DFT results

DFT-LDA run on rhombohedral Br2Pb2Se in #166 finished: directionally averaged hole effective mass (harmonic mean) = 0.503 m_e
AM05 run on B5AlN4P2 in R3, -1% biaxial strain in the (0001) plane finished: directionally averaged hole effective mass (harmonic mean) = 0.808 m_e
DFT (PBEsol) run on rhombohedral GeH12SiSr2 in #166, (0001) in-plane biaxial strain of +1.2% (remark: doubtful) finished: directionally averaged hole effective mass (harmonic mean) = 0.577 m_e
r2SCAN-L run on monoclinic BiO3Sr in #14, (010) in-plane biaxial strain of +3% finished: directionally averaged hole effective mass (harmonic mean) = 1.104 m_e, median optical transition energy = 3.070 eV, E_strained − E_unstrained = 14.50 meV atom⁻¹, mean in-plane stress (negative in compression) = 4.957 GPa